Simulation summary

TiSnS2Se2 in C2/m
functional: r2SCAN+rVV10
formation energy per atom: -0.9 eV/atom